Compound; Symmetry; Theory; Remark; Result
CaPtAl4Ge2; No. 166; r²SCAN; -; "plasma frequency 3.84 eV; rms Fermi velocity 6.13 ×10⁵ m/s; resistivity times mean free path 21.9 ×10⁻¹⁶ Ω m²; lowest plasma frequency 3.05 eV; highest plasma frequency 4.17 eV; resistivity times mean free path along best axis 18.3 ×10⁻¹⁶ Ω m²"
Ba2Ir4In13; No. 36; r²SCAN; -; "mean Bader basin volume (Ba) 27.7 Å³; mean Bader basin volume (Ir) 25.1 Å³; mean Bader basin volume (In) 22.9 Å³"
Ca3ThPu2N6; No. 12; r2SCAN shifted to the HSE06 gap; -; "refractive index at long wavelengths 2.94; electronic permittivity 8.63; refractive index at 589 nm 2.74; birefringence at long wavelengths 0.662; birefringence at 589 nm 0.875; onset of direct absorption at 1 per μm 1.32 eV"
KSn2(PO4)3; No. 148; r²SCAN; -; "electron density of states mass 0.54 m_e; effective density of conduction states at 300 K 9.9e+18 per cm³; distance to the next conduction band 0.71 eV; hole mass 20 m_e; hole density of states mass 20 m_e; effective density of valence states at 300 K 2.2e+21 per cm³"
ScInPo2; No. 166; r2SCAN+rVV10; -; "nearest neighbours (Sc–Po) 3.03 Å; nearest neighbours (In–Po) 3.38 Å"
VMnNiPt; Pmmm; r²SCAN; metallic, and in good metals electrons carry most of the heat; "bulk over shear modulus 1.71; longitudinal sound speed 5.31 km/s; transverse sound speed 3.04 km/s; mean sound speed 3.38 km/s; Debye temperature 426 K; minimum lattice thermal conductivity 1.1 W/(m K)"
SrCa2V2O8; No. 148; r²SCAN; -; "hole mass (in the ab plane) 6.0 m_e; hole mass (along c) 3.0 m_e"
Ti6GaP2; No. 189; r²SCAN; -; "absorption of a small sphere in water (400 to 700 nm) 15 μm²/μm³; absorption of a small sphere in water (700 to 1350 nm) 3.6 μm²/μm³"
Rb2PuBr4F2; No. 12; r2SCAN+rVV10 shifted to the HSE06 gap; -; "computed onset above band gap 0.37 eV; onset of direct absorption at 10 per μm 4.65 eV; direct absorption at 589 nm 0.00 per μm; efficiency of an ideal solar cell 0.5 μm thick by direct absorption 9.1 %"
Cu9Au2Ge; No. 123; r²SCAN; -; "mean Bader basin volume (Cu) 11.4 Å³; mean Bader basin volume (Au) 18.1 Å³; mean Bader basin volume (Ge) 14.8 Å³"
SrCaPt2; No. 187; r²SCAN; -; "nearest neighbours (Pt–Pt) 2.67 Å; nearest neighbours (Ca–Pt) 3.02 Å; nearest neighbours (Sr–Pt) 3.04 Å"
Ru2O5; No. 15; r²SCAN; -; "mean Bader charge (Ru) 2.13 e; mean Bader charge (O) -0.85 e"
Ca4MgNb3N8; R-3m; r²SCAN; -; "field gradient Vzz (Mg) 0.12 ×10²¹ V/m²; field gradient's asymmetry (Mg) 0.00; quadrupole coupling size (Mg) 0.555 MHz; highest NQR line (Mg) 0.167 MHz; field gradient Vzz (Nb) 5.20 ×10²¹ V/m²; field gradient's asymmetry (Nb) 0.06"
Ca8LaPd6; No. 148; r²SCAN; -; "states at the Fermi level per eV per atom of its element (Ca 3d) 0.26; states at the Fermi level per eV per atom of its element (La 5d) 0.45; states at the Fermi level per eV per atom of its element (La 4f) 0.062; states at the Fermi level per eV per atom of its element (Pd 4d) 0.056"
Ti4Al2ON; No. 164; r²SCAN; metallic, and in good metals electrons carry most of the heat; "bulk over shear modulus 1.44; longitudinal sound speed 8.54 km/s; transverse sound speed 5.13 km/s; mean sound speed 5.68 km/s; Debye temperature 720 K; minimum lattice thermal conductivity 1.9 W/(m K)"
YSc2MgRh4; No. 166; r²SCAN; -; "unscreened plasma energy of free electrons 4.85 eV; least unscreened plasma energy over polarisations 4.78 eV; lowest plasmon 11.40 eV; plasmonic quality −ε1/ε2 at 633 nm 0.51; sunlight absorbed by an opaque piece 40 %; daylight through a 10 nm film 40 %"
La2Zn3Sn3; No. 47; r²SCAN; -; "permittivity at 633 nm (ε1) -13; permittivity at 633 nm (ε2) 22"
ZrTiCu4; No. 123; r²SCAN; -; "plasma frequency 2.75 eV; rms Fermi velocity 3.37 ×10⁵ m/s; resistivity times mean free path 23.7 ×10⁻¹⁶ Ω m²; lowest plasma frequency 1.79 eV; highest plasma frequency 3.11 eV; resistivity times mean free path along best axis 18.3 ×10⁻¹⁶ Ω m²"
Mo3PdN; No. 221; r²SCAN; -; "electrons per atom (filled shells, Mo 4d) 5.0; band centre from the Fermi level (filled shells, Mo 4d) -2.72 eV; electrons per atom (filled shells, Pd 4d) 9.1; band centre from the Fermi level (filled shells, Pd 4d) -3.56 eV; electrons per atom (filled shells, N 2p) 4.0; band centre from the Fermi level (filled shells, N 2p) -6.86 eV"
Ba4N12Te; No. 148; r²SCAN; -; "colour CIELAB (L*) 56; colour CIELAB (a*) -2; colour CIELAB (b*) 20; colour CIELAB (C*) 20"
Ag2F5; No. 12; r²SCAN; -; "largest spin moment within a sphere 0.38 μB; best other order less best altermagnet -1.5 meV per magnetic atom"
Lu3NbO7; P-1; r²SCAN; -; "mean Bader basin volume (Lu) 11.9 Å³; mean Bader basin volume (Nb) 8.8 Å³; mean Bader basin volume (O) 13.6 Å³"
quadruple perovskite HoCu3Mn4O12; -; r2SCAN+U; -; "unscreened plasma energy of free electrons 2.06 eV; sunlight absorbed by an opaque piece 75 %; daylight through a 10 nm film 67 %; mean interband ε2 from 800 to 2500 nm 1.9"
W2RhPt; No. 65; r²SCAN; -; "interband ε2 (3 eV) 24; interband ε2 (5 eV) 14"